DFT results

Compound, System, Theory, Remark, ΔΦBn at the top interface vs. the unmodified interface [eV]
a shorted capacitor of wurtzite Al0.67Sc0.33N (0001) between Ti-ended TiN(111) electrodes, "8 cation planes thick, ordered alloy with zigzag chains of the rarer cation, rock-salt TiN strained to fit the film, abrupt single-domain model, with Mo in place of the metal of the electrode's first plane at its top interface, polarized toward the top interface", r²SCAN+rVV10, not checked against measurements; the electrode is strained by up to 5.6%, -0.09